Within PET-OMAD-S (machine-learned potential), rhombohedral ordered Mg0.75Zn0.25Se [No. 166] is found to have a GH of 37.44 GPa, an isotropic Young's modulus in the Voigt–Reuss–Hill (VRH) scheme of 94.57 GPa, an elastic constant C11 of 115.4 GPa, an elastic constant C12 of 43.74 GPa, an elastic constant C13 of 40.24 GPa and an elastic constant C33 of 118.8 GPa. SnHf2S2Se4 [C2] was studied in PET-OMat-S+D3(BJ) (machine-learned potential), where its GH equals 20.57 GPa, its isotropic Young's modulus in the Voigt–Reuss–Hill (VRH) scheme equals 51.72 GPa and its Poisson's ratio from the Hill-averaged bulk and shear moduli equals 0.257. Within MACE-MPA-0 (machine-learned potential), cubic HfV4W [No. 216] is found to have a GH of 72.54 GPa, an isotropic Young's modulus in the Voigt–Reuss–Hill (VRH) scheme of 194.7 GPa, an elastic constant C11 of 281.1 GPa, an elastic constant C12 of 167.3 GPa, an elastic constant C44 of 85.29 GPa and a Poisson's ratio from the Hill-averaged bulk and shear moduli of 0.342. Within SevenNet-l3i5 (machine-learned potential), KCuC2 [P4/mmm] is found to have a GH of 12.48 GPa, an isotropic Young's modulus in the Voigt–Reuss–Hill (VRH) scheme of 33.12 GPa, an elastic constant C11 of 25.13 GPa, an elastic constant C12 of 17.07 GPa, an elastic constant C13 of 5.72 GPa and an elastic constant C33 of 284.2 GPa. orthorhombic In3PSb2 [No. 25] was studied in PBEsol, where its GH equals 23.18 GPa, its isotropic Young's modulus in the Voigt–Reuss–Hill (VRH) scheme equals 60.03 GPa, its Poisson's ratio from the Hill-averaged bulk and shear moduli equals 0.295, its Vickers hardness (empirical model) equals 3.500 GPa, its isotropic aggregate VP equals 3.815 km/s and its isotropic aggregate VS equals 2.058 km/s. HgCuSe2 [P3m1] was studied in PET-OMAD-S (machine-learned potential), where its GH equals 12.08 GPa, its isotropic Young's modulus in the Voigt–Reuss–Hill (VRH) scheme equals 33.95 GPa, its elastic constant C11 equals 70.48 GPa, its elastic constant C12 equals 49.47 GPa, its elastic constant C13 equals 50.26 GPa and its elastic constant C33 equals 106.0 GPa. Within MACE-MPA-0 (machine-learned potential), rhombohedral NiSnTe2 [No. 166] is found to have a GH of 26.76 GPa, an isotropic Young's modulus in the Voigt–Reuss–Hill (VRH) scheme of 69.74 GPa, an elastic constant C11 of 90.45 GPa, an elastic constant C12 of 28.97 GPa, an elastic constant C13 of 53.30 GPa and an elastic constant C33 of 82.29 GPa. Within PET-OMat-S (machine-learned potential), tetragonal Ta2VC3 [No. 123] is found to have a GH of 186.5 GPa, an isotropic Young's modulus in the Voigt–Reuss–Hill (VRH) scheme of 465.2 GPa, an elastic constant C11 of 549.9 GPa, an elastic constant C12 of 227.9 GPa, an elastic constant C13 of 147.8 GPa and an elastic constant C33 of 613.1 GPa. monoclinic Ca2Ga3Ge [No. 8] was studied in PET-OMAD-S (machine-learned potential), where its GH equals 24.16 GPa, its isotropic Young's modulus in the Voigt–Reuss–Hill (VRH) scheme equals 62.79 GPa, its Poisson's ratio from the Hill-averaged bulk and shear moduli equals 0.300, its isotropic aggregate VP equals 4.168 km/s, its isotropic aggregate VS equals 2.229 km/s and its Debye characteristic temperature from elastic data equals 270.4 K. tetragonal Sc5Co4Fe [No. 123] was studied in PET-OMat-S (machine-learned potential), where its GH equals 51.11 GPa, its isotropic Young's modulus in the Voigt–Reuss–Hill (VRH) scheme equals 133.4 GPa, its elastic constant C11 equals 192.5 GPa, its elastic constant C12 equals 77.45 GPa, its elastic constant C13 equals 73.27 GPa and its elastic constant C33 equals 194.6 GPa. Within PET-OMat-S (machine-learned potential), RbLiSe [P4/nmm] (on the lattice of KLiSe) is found to have a GH of 15.25 GPa, an isotropic Young's modulus in the Voigt–Reuss–Hill (VRH) scheme of 39.35 GPa, an elastic constant C11 of 53.63 GPa, an elastic constant C12 of 18.84 GPa, an elastic constant C13 of 21.81 GPa and an elastic constant C33 of 48.91 GPa. Within SevenNet-0 (machine-learned potential), triclinic MgSc2SeS2Te [No. 1] is found to have a GH of 9.60 GPa, an isotropic Young's modulus in the Voigt–Reuss–Hill (VRH) scheme of 25.10 GPa, a Poisson's ratio from the Hill-averaged bulk and shear moduli of 0.307, an isotropic aggregate VP of 3.366 km/s, an isotropic aggregate VS of 1.777 km/s and a Debye characteristic temperature from elastic data of 190.3 K. Within SevenNet-l3i5 (machine-learned potential), CdZn3S3Se [R3m] is found to have a GH of 22.14 GPa, an isotropic Young's modulus in the Voigt–Reuss–Hill (VRH) scheme of 59.26 GPa, an elastic constant C11 of 91.41 GPa, an elastic constant C12 of 47.67 GPa, an elastic constant C13 of 39.63 GPa and an elastic constant C33 of 114.9 GPa. trigonal TiVInC [No. 164] was studied in PET-OMAD-S (machine-learned potential), where its GH equals 88.67 GPa, its isotropic Young's modulus in the Voigt–Reuss–Hill (VRH) scheme equals 218.5 GPa, its elastic constant C11 equals 256.8 GPa, its elastic constant C12 equals 71.70 GPa, its elastic constant C13 equals 81.38 GPa and its elastic constant C33 equals 240.4 GPa. Within PET-OMat-S (machine-learned potential), trigonal ordered Hf1.5Zr0.5S [No. 164] is found to have a GH of 65.24 GPa, an isotropic Young's modulus in the Voigt–Reuss–Hill (VRH) scheme of 167.9 GPa, an elastic constant C11 of 214.9 GPa, an elastic constant C12 of 75.69 GPa, an elastic constant C13 of 93.06 GPa and an elastic constant C33 of 232.5 GPa. Within PBEsol, trigonal SrLaPt2Zn2 [No. 164] is found to have a GH of 14.67 GPa, an isotropic Young's modulus in the Voigt–Reuss–Hill (VRH) scheme of 41.24 GPa, an elastic constant C11 of 116.5 GPa, an elastic constant C12 of 102.8 GPa, an elastic constant C13 of 50.12 GPa and an elastic constant C33 of 71.73 GPa. rhombohedral W2Si3C5 [No. 160] was studied in PET-OMAD-S (machine-learned potential), where its GH equals 92.78 GPa, its isotropic Young's modulus in the Voigt–Reuss–Hill (VRH) scheme equals 245.2 GPa, its elastic constant C11 equals 367.9 GPa, its elastic constant C12 equals 142.0 GPa, its elastic constant C13 equals 141.8 GPa and its elastic constant C33 equals 492.3 GPa. RbKNaTiOF5 [Imm2] was studied in PBEsol, where its GH equals 25.46 GPa, its isotropic Young's modulus in the Voigt–Reuss–Hill (VRH) scheme equals 63.98 GPa, its max. Γ phonon freq. (computed cell) equals 865.2 cm^-1, its Poisson's ratio from the Hill-averaged bulk and shear moduli equals 0.256, its isotropic aggregate VP equals 4.758 km/s and its isotropic aggregate VS equals 2.723 km/s. orthorhombic InAlTe3 [No. 36] was studied in BEEF-vdW, where its GH equals 7.57 GPa, its isotropic Young's modulus in the Voigt–Reuss–Hill (VRH) scheme equals 19.20 GPa and its Poisson's ratio from the Hill-averaged bulk and shear moduli equals 0.269. Within PET-OMAD-S (machine-learned potential), monoclinic SrLaAgSe3 [No. 12] is found to have a GH of 16.91 GPa, an isotropic Young's modulus in the Voigt–Reuss–Hill (VRH) scheme of 44.47 GPa, a Poisson's ratio from the Hill-averaged bulk and shear moduli of 0.315, an isotropic aggregate VP of 3.284 km/s, an isotropic aggregate VS of 1.708 km/s and a Debye characteristic temperature from elastic data of 189.0 K. hexagonal InScO3 [No. 194] was studied in PET-OMAD-S (machine-learned potential), where its GH equals 61.82 GPa, its isotropic Young's modulus in the Voigt–Reuss–Hill (VRH) scheme equals 164.2 GPa, its elastic constant C11 equals 260.8 GPa, its elastic constant C12 equals 165.1 GPa, its elastic constant C13 equals 87.33 GPa and its elastic constant C33 equals 247.0 GPa. Within PET-OMAD-S (machine-learned potential), TiCuAl6 [Cmmm] is found to have a GH of 19.32 GPa, an isotropic Young's modulus in the Voigt–Reuss–Hill (VRH) scheme of 54.06 GPa, a Poisson's ratio from the Hill-averaged bulk and shear moduli of 0.399, an isotropic aggregate VP of 5.593 km/s, an isotropic aggregate VS of 2.296 km/s and a Debye characteristic temperature from elastic data of 310.5 K. rhombohedral CsRb2CeCl6 [No. 146] was studied in MACE-MPA-0 (machine-learned potential), where its GH equals 4.63 GPa, its isotropic Young's modulus in the Voigt–Reuss–Hill (VRH) scheme equals 12.44 GPa, its elastic constant C11 equals 21.50 GPa, its elastic constant C12 equals 12.56 GPa, its elastic constant C13 equals 9.51 GPa and its elastic constant C33 equals 15.29 GPa. Within SevenNet-0 (machine-learned potential), SrCu3Si2 [P6/mmm] is found to have a GH of 30.50 GPa, an isotropic Young's modulus in the Voigt–Reuss–Hill (VRH) scheme of 83.47 GPa, an elastic constant C11 of 131.0 GPa, an elastic constant C12 of 82.24 GPa, an elastic constant C13 of 88.51 GPa and an elastic constant C33 of 187.5 GPa. monoclinic ordered In0.5Al0.5S [No. 12] was studied in PET-OMAD-S (machine-learned potential), where its GH equals 15.60 GPa, its isotropic Young's modulus in the Voigt–Reuss–Hill (VRH) scheme equals 38.99 GPa, its Poisson's ratio from the Hill-averaged bulk and shear moduli equals 0.249, its isotropic aggregate VP equals 3.678 km/s, its isotropic aggregate VS equals 2.125 km/s and its Debye characteristic temperature from elastic data equals 241.0 K. Within r2SCAN, monoclinic CuCdGaS3 [No. 8] is found to have a GH of 27.85 GPa, an isotropic Young's modulus in the Voigt–Reuss–Hill (VRH) scheme of 74.24 GPa, a Poisson's ratio from the Hill-averaged bulk and shear moduli of 0.333, an isotropic aggregate VP of 4.934 km/s and an isotropic aggregate VS of 2.468 km/s. orthorhombic Ba2SrO3 [No. 71] was studied in PBEsol, where its GH equals 42.33 GPa, its isotropic Young's modulus in the Voigt–Reuss–Hill (VRH) scheme equals 108.2 GPa, its Poisson's ratio from the Hill-averaged bulk and shear moduli equals 0.278, its isotropic aggregate VP equals 4.849 km/s and its isotropic aggregate VS equals 2.689 km/s. monoclinic La4BiAsSb2 [No. 10] was studied in PET-OMAD-S (machine-learned potential), where its GH equals 15.38 GPa, its isotropic Young's modulus in the Voigt–Reuss–Hill (VRH) scheme equals 41.90 GPa, its Poisson's ratio from the Hill-averaged bulk and shear moduli equals 0.362, its isotropic aggregate VP equals 3.246 km/s, its isotropic aggregate VS equals 1.510 km/s and its Debye characteristic temperature from elastic data equals 157.3 K. Within HSE06, BaSr3CaO5 [Cm] is found to have a GH of 54.32 GPa, an isotropic Young's modulus in the Voigt–Reuss–Hill (VRH) scheme of 135.7 GPa, a max. Γ phonon freq. (computed cell) of 380.8 cm^-1, a Poisson's ratio from the Hill-averaged bulk and shear moduli of 0.249, an isotropic aggregate VP of 5.702 km/s and an isotropic aggregate VS of 3.297 km/s. orthorhombic I4Br3F [No. 44] was studied in rVV10, where its GH equals 6.24 GPa, its isotropic Young's modulus in the Voigt–Reuss–Hill (VRH) scheme equals 16.28 GPa, its max. Γ phonon freq. (computed cell) equals 272.9 cm^-1, its energy relative to the composition-weighted average of IBr and IF in their Cmcm forms equals -2.343 meV atom⁻¹ and its Poisson's ratio from the Hill-averaged bulk and shear moduli equals 0.305. Within MACE-MPA-0 (machine-learned potential), monoclinic ScInAl2N4 [No. 10] is found to have a GH of 127.6 GPa, an isotropic Young's modulus in the Voigt–Reuss–Hill (VRH) scheme of 318.7 GPa, a Poisson's ratio from the Hill-averaged bulk and shear moduli of 0.249, an isotropic aggregate VP of 8.405 km/s, an isotropic aggregate VS of 4.858 km/s and a Debye characteristic temperature from elastic data of 736.5 K. rhombohedral ordered Hg0.4Zn0.6Se [No. 160] was studied in PBEsol, where its GH equals 20.58 GPa, its isotropic Young's modulus in the Voigt–Reuss–Hill (VRH) scheme equals 55.18 GPa, its elastic constant C11 equals 86.47 GPa, its elastic constant C12 equals 40.84 GPa, its elastic constant C13 equals 40.16 GPa and its elastic constant C33 equals 106.2 GPa.